Simulation summary

unsupported (100) nanosheet comprising 6 cationic layers of m-ZrO2 (P21/c), 4 H2O adsorbed on each surface per 28 Å² cell by HSE06 on r²SCAN+rVV10 geometries (remark: not checked against measurements; some molecules are loosely bound and turn easily; sensitive to the arrangement of H; the k-mesh can miss a band edge) → depth of the bulk conduction band minimum below the higher of the two surface vacuum levels 3.36 eV, electron affinity from the bulk CBM at the surface with the lower vacuum level 3.27 eV
substrate-free Hf0.5Zr0.5O2 film with a thickness of 8 cation layers, cut parallel to the (011) plane of the polar Pca21 crystal, 1 F⁻ added at the positive polar surface and 1 F replacing O at the negative one per 75 Å², 1×2 in-plane supercell, polar c axis, Hf planes alternating with Zr planes by r²SCAN+rVV10 (remark: not checked against measurements; the k-mesh can miss a band edge) → depth of the bulk conduction band minimum below the vacuum level of the positive polar face 2.71 eV, electron affinity from the bulk CBM at the negative polar surface 2.92 eV
vacuum-separated HfO2 (101) slab containing 5 cation planes and constructed from the tetragonal structure (space group P42/nmc), indices based on a 3.6 × 3.6 × 5.2 Å unit cell, F substituted for 1 O per 45 Å² on each face, 2 F per O removed by one-shot HSE06 on r²SCAN+rVV10 orbitals and geometries (remark: not checked against measurements; it may have no barrier to the lower form; only metastable; the k-mesh can miss a band edge) → electron affinity E_vac − E_C (bulk E_C, avg. of both faces) 2.80 eV